{"formula": "inverse Heusler CoFe2Ga", "xc": "r2SCAN meta-GGA", "refractive index at 193 nm": 1.517, "extinction coefficient at 193 nm": 1.709}
{"formula": "BiLuO2Y", "sg": "Cmmm", "case": "1/1 SL", "xc": "LAK", "refractive index at 193 nm": 1.304, "extinction coefficient at 193 nm": 1.344}
{"formula": "NbTaTl2Zn4", "sg": "P4/mmm", "case": "1/1 SL", "xc": "revTPSS", "refractive index at 193 nm": 0.965, "extinction coefficient at 193 nm": 3.113}